harmonic transition-state theory on RPBE//rev-vdW-DF2 predicts that Si3H8(a) → SiH3SiH2SiH2(a) + H(a) on NiSi(111)-Ni/Si has a lg(k_rev/s⁻¹) at 300 °C, site-normalised, unit coverages of 2.7 and a log10 of the reactive sticking coefficient at 300 °C of -8.1. harmonic transition-state theory on optB88-vdW//rev-vdW-DF2 gives HF* → F* + H* on F-precovered Ir(111) (7.8 F atoms/nm²) (1.03 nm² surface supercell) (remark: the same calculation in rev-vdW-DF2 missed its lab check on clean surfaces' barriers; only an estimate, as no saddle converged; may be too fast, as any rise to the separated fragments isn't counted; a reactant or product has no intact minimum) a lg(k_rev/s⁻¹) at 300 °C, site-normalised, unit coverages of 8.0.